Computed values

With DFT-PBEsol, we obtain for monoclinic ordered Sb2Se1.5Te1.5 (C2/m, #12) a formation enthalpy of -0.19 eV/atom.
Calculations on Al substituting for In in In (I4/mmm) (1 in 27) with DFT (LDA) yield an electronic density of states near the Fermi level (within about 0.4 eV) of 0.422 states/eV per atom.
Calculations on a neutral Cl vacancy defect (next to 2 Br, 4 Cl, 4 Cs and 4 Rb) in orthorhombic ordered Cs0.5Rb0.5Cl0.75Br0.25 (Pmm2, #25) (under +0.8% of biaxial strain in the (100) plane ({110} on the underlying tetragonal axes), 32-atom cell, from the pure elements) with DFT-PBE yield a formation enthalpy of 4.38 eV.
Calculations on a monoclinic WTiO4(001) slab (P21/c, #14) (5.0 Å film) with DFT-PBE yield a VBM depth below vacuum of 4.80 eV.
Calculations on a cubic RuGe(110) slab (Pm-3m, #221) (4.2 Å film) with DFT-r2SCAN yield a mean nearest-neighbour distance of 2.570 Å, a film thickness measured between the outermost atomic centers of 2.189 Å and a separation of the closest pair of atoms of 2.570 Å.
Calculations on a Zr dopant on an Y site in monoclinic Y2Sc3N5 (C2/m, #12) (16.7% Zr) with vdW-DF-cx yield a calculated electronic gap between occupied and empty levels of 0.000 eV.
Calculations on a L12 Fe3Ni(111) slab (10.0 Å film) with DFT-PBEsol yield an electron work function of 5.11 eV.
With DFT-PBE, we obtain for a neutral N vacancy defect (site 1 of 2) in β-Ge3N4 (28-atom cell) an average nearest-neighbor outward relaxation at the defect site of -0.101 Å and a maximum host-atom displacement of 0.103 Å.
Calculations on a neutral N vacancy defect (next to 2 Al and 4 Sc) in tetragonal ordered Sc0.5Al0.5N (P4/mmm, #123) (32-atom cell, from the pure elements) with PET-OMat-S (machine-learned potential) yield a formation enthalpy of 3.52 eV.
With SevenNet-l3i5 (machine-learned potential), we obtain for a neutral Se interstitial in Zr2Sn2S7Se (Cm) (24-atom cell, from the pure elements) a formation enthalpy of 0.86 eV.
Calculations on trigonal Hf3CN2 (P-3m1, #164) with DFT-PBE yield a bulk modulus of 257 GPa.
With MS2, we obtain for neutral Hf on the Li site in trigonal Li2HfF6 (P-31m, #162) (27-atom cell, from the pure elements) (remark: doubtful: it includes the strain energy of another functional's geometry) a formation enthalpy of 5.25 eV.
With DFT-PBEsol, we obtain for ScInN2 (R-3m) a mean electronic dielectric constant ε∞ of 9.342, a mean long-wavelength refractive index of 3.057 and a ne − no of -0.072.
Calculations on triclinic TaVTeSe7 (P1, #1) with PET-OMat-S (machine-learned potential) yield a Hill shear modulus of 29.09 GPa, a Young's modulus (Voigt–Reuss–Hill average) of 71.67 GPa, a highest zone-center phonon frequency of the computed cell of 276.1 cm⁻¹ and an energy relative to the composition-weighted average of TaVTe8 and TaVSe8 in their P422 forms of -3.596 meV/atom.
Calculations on tetragonal HfSnS4 (I41/a, #88) with DFT-PBE yield a formation enthalpy of -0.81 eV/atom.
Calculations on orthorhombic GeSc2Se2Te2 (Imm2, #44) with HSEsol yield a calculated band-gap energy of 0.90 eV.
With DFT-PBEsol, we obtain for neutral Sb on the In site (next to 1 As and 3 Sb) in trigonal ordered InAs0.5Sb0.5 (P3m1, #156) (36-atom cell) (remark: doubtful) a net spin magnetic moment per cell of 0.231 Bohr magnetons and a maximum local spin moment of 0.027 Bohr magnetons.
With PBE+D3(BJ), we obtain for trigonal NbSSe (P-3m1, #164) a formation enthalpy of -1.00 eV/atom.
With DFT-PBEsol, we obtain for a neutral Te vacancy defect (site 2 of 2) in trigonal ordered W0.5Mo0.5S1.5Te0.5 (P3m1, #156) (36-atom cell, from the pure elements) (remark: doubtful: it includes the strain energy of another functional's geometry) a formation enthalpy of 1.55 eV.
With DFT-PBEsol, we obtain for tetragonal Li5LaSi4 (P4/m, #83) a ρ of 2.803 g/cm^3, a mean nearest-neighbour distance of 2.595 Å, a cell parameter a of 7.623 Å, a c lattice constant of 2.915 Å, a mean interatomic distance between lanthanum and its 4 nearest neighbouring atoms of 2.982 Å and a mean interatomic distance between lithium and its 4 nearest neighbouring atoms of 2.730 Å.
Calculations on the (110) surface of half-Heusler LiInSn (F-43m) (11.8 Å film) with DFT-PBEsol yield a calculated band-gap energy of 0.00 eV.
Calculations on orthorhombic Si3C (Fmm2, #42) with GFN1-xTB (tight binding) (remark: doubtful: it relaxed to a cell whose proportions differ from the given one's by over 8%) yield a calculated band-gap energy of 0.28 eV.
With DFT-r2SCAN, we obtain for HfZr5N4 (Pm) a formation enthalpy of -1.65 eV/atom.
Calculations on neutral As on the Al site (next to 1 As and 3 P) in rhombohedral ordered AlP0.5As0.5 (R3m, #160) (28-atom cell) with DFT-PBE yield an average nearest-neighbor outward relaxation at the defect site of 0.139 Å and a maximum host-atom displacement of 0.157 Å.